Simulation summary

Within LAK on r2SCAN geometries, a Ga atom (with a share of the trapped electrons; neighbours O at 1.85, 1.97, 2.06 and 2.27 Å; nearest metal Zn at 2.74 Å; 1.43 Å from the defect) at an O vacancy (charge 0; the missing O was bonded to 2 In and 1 Ga; nearest metals Ga at 1.4 Å, In at 2.0 Å, In at 2.0 Å, Ga at 3.1 Å and Zn at 3.1 Å) in InGaZnO$_4$ in a low-density amorphous state at 4.75 g/cm³ (remark: such values missed their lab check; a learned potential made the glass) is found to have a quadrupole coupling C_Q of ⁷¹Ga of -20.8 MHz and a field-gradient asymmetry η of 0.64.

A Ga atom (bonded to 5 O at 1.88 to 2.00 Å) (the lower in coupling of 2 such) in Ga$_2$O$_3$ in the amorphous phase (defect-free, quenched sample 5) was studied in HSE06 on r2SCAN geometries (remark: such values missed their lab check; a learned potential made the glass), where its quadrupole coupling C_Q of ⁷¹Ga equals 20.2 MHz.

Within r²SCAN, a Ga atom (bonded to 5 O; 3.47 Å from the defect) at an O vacancy with one H 2.9 Å away (charge -1; as H on metal; the missing O was bonded to 3 Ga; the metals nearest to the vacant site are Ga at 1.5 Å, Ga at 1.6 Å, Ga at 2.1 Å, Ga at 3.1 Å and Ga at 3.5 Å) in amorphous oxide of Ga and Zn in the atomic ratio 5:1 (remark: such values missed their lab check; a learned potential made the glass; metals trap two of the electrons) is found to have a quadrupole coupling C_Q of ⁷¹Ga of 21.4 MHz and a field-gradient asymmetry η of 0.14.

Within HSE06 on r2SCAN geometries, a Ga atom (bonded to 4 O; 3.21 Å from the defect) at interstitial H (charge -1; as a hydroxyl; nearest metals Ga at 2.5 Å, Ga at 2.5 Å, Ga at 2.6 Å, Ga at 2.6 Å and Ga at 3.0 Å) in amorphous In-Ga oxide (In:Ga = 1:5) (remark: such values missed their lab check; a learned potential made the glass; metals trap two of the electrons, and in HSE06 such forms are almost never as stable as charge +1) is found to have a quadrupole coupling C_Q of ⁷¹Ga of -17.5 MHz.

A Ga atom (bonded to 6 O; 2.51 Å from the defect) at interstitial H (charge -1; as a hydroxyl; nearest metals Ga at 2.4 Å, Ga at 2.5 Å, In at 2.6 Å, Ga at 2.7 Å and In at 2.9 Å) in amorphous phase of In-Ga-Zn-O with 2:3:1 cation stoichiometry was studied in r²SCAN (remark: such values missed their lab check; a learned potential made the glass; it may ionize in a larger cell; metals trap two of the electrons, and in HSE06 such forms are almost never as stable as charge +1), where its quadrupole coupling C_Q of ⁷¹Ga equals 14.1 MHz and its field-gradient asymmetry η equals 0.71.

A Ga atom (bonded to 4 O at 1.78 to 1.89 Å) in amorphous oxide of In and Ga in the atomic ratio 1:2 (defect-free, quenched sample 8) was studied in HSE06 on r2SCAN geometries (remark: such values missed their lab check; a learned potential made the glass), where its quadrupole coupling C_Q of ⁷¹Ga equals -18.0 MHz.

A Ga atom (bonded to 4 O; 2.25 Å from the defect) at an O vacancy (charge +2; the missing O was bonded to 3 Ga; nearest metals Ga at 1.8 Å, Ga at 1.8 Å, Ga at 2.3 Å, Zn at 3.3 Å and Zn at 3.4 Å) in amorphous Ga-Zn oxide (Ga:Zn = 1:1) was studied in r²SCAN (remark: such values missed their lab check; a learned potential made the glass; includes a lasting rearrangement of the glass), where its quadrupole coupling C_Q of ⁷¹Ga equals 15.2 MHz and its field-gradient asymmetry η equals 0.60.